Task: estimate the PBEsol + dilute-defect thermodynamics with r²SCAN vibrations result for a Si_Mo center in trimolybdenum silicide (Pm-3n, cubic) (remark: not checked against measurements).
Answer: log₁₀ of the thermal-equilibrium defect concentration per lattice site at 400 °C at exact stoichiometry -11.9, base-10 logarithm of the equilibrium number of defects per lattice site at 400 °C in off-stoichiometric material with 0.2 at.% excess molybdenum -21.1 and base-10 logarithm of the equilibrium number of defects per lattice site at 400 °C in off-stoichiometric material with 0.2 at.% excess silicon -2.7

Task: estimate the PBEsol + dilute-defect thermodynamics with r²SCAN vibrations result for a Mo_Al center in Al8Mo3 (C2/m, monoclinic) (4-fold Wyckoff position on a mirror plane (site symmetry m), lowest form of this kind found, cell angle β of 101°) (remark: not checked against measurements).
Answer: log₁₀ of the thermal-equilibrium defect concentration per lattice site at 400 °C at exact stoichiometry -12.0, base-10 logarithm of the equilibrium number of defects per lattice site at 400 °C in off-stoichiometric material with 0.2 at.% excess aluminum -21.8 and base-10 logarithm of the equilibrium number of defects per lattice site at 400 °C in off-stoichiometric material with 0.2 at.% excess molybdenum -2.7